Computed values

formula; space group; theory; mean density of states in a window of roughly ±0.4 eV centred on E_F [states/eV per atom]
HfPd9Sn2; P4/mmm; revTPSS; 0.266